Simulation summary

| Crystal | Symmetry | System | Method | Remark | Workfunction [eV] |
|---|---|---|---|---|---|
| tetragonal PrIrP | I4₁md, #109 | (112) facet, P-terminated, with Pr beneath | r²SCAN | - | 3.54 |
| Zr5Mo | C2/m | (001) surface, ending in Zr over Zr and Zr | r²SCAN | - | 3.30 |
| hexagonal Ca₃AgAl₃Ge₂ | P6̄2m, #189 | (112̄1) facet, terminated by a half-occupied layer of AgAl, with 2 Ge beneath | r²SCAN | - | 3.91 |
| tetragonal CeNiGa₆ | P4/mmm, #123 | (102) facet, Ga-terminated, with 2 Ga beneath | r²SCAN | - | 4.36 |
| cubic Cr₃Co | Pm3̄n, #223 | (111) facet, Co-terminated, with 3 Cr beneath | r²SCAN | - | 4.10 |
| PuNi3-type YIr₃ | - | (0001) facet, Ir-terminated, with Y beneath | r²SCAN | - | 3.46 |
| hexagonal La₂PdSb₂ | P6₃mc, #186 | (0001) facet, terminated by a half-occupied layer of La, with Sb beneath | r²SCAN+rVV10 | - | 1.74 |
| tetragonal Hf₄TiC₅ | I4/m, #87 | (001) facet, Hf₄TiC₅-terminated, with Hf₄TiC₅ beneath | r²SCAN | - | 4.21 |
| hexagonal Ca₆GaN₅ | P6₃/mcm, #193 | (0001) facet, terminated by a half-occupied layer of Ca, with GaN₃ beneath | r²SCAN | The ionisation energy lies outside the usual range, so it may be wrong | 1.53 |
| β1-NiZn | - | (100) facet, Ni-terminated, with Zn beneath | r²SCAN | - | 4.30 |
| rhombohedral Ca₂Pd₃Al | R3̄m, #166 | (011̄2) facet, PdAl-terminated, with Ca beneath | r²SCAN | - | 3.84 |
| tetragonal yttrium nickel borocarbide | I4/mmm, #139 | (101) facet, Ni-terminated, with B beneath | r²SCAN | - | 4.86 |
| tetragonal YB₂C₂ | P4/mbm, #127 | (100) facet, B-terminated, with C beneath | r²SCAN | - | 5.85 |
| CaNiAl9 | P63/mmc | (10-10) surface, ending in Al over 4 Al | r²SCAN | - | 3.88 |
| tetragonal manganese aluminum boride | P4/mbm, #127 | (100) facet, Mn-terminated, with B beneath | r²SCAN | - | 4.54 |
| hexagonal Lu₂In | P6₃/mmc, #194 | (0001) facet, LuIn-terminated, with Lu beneath | r²SCAN | - | 3.68 |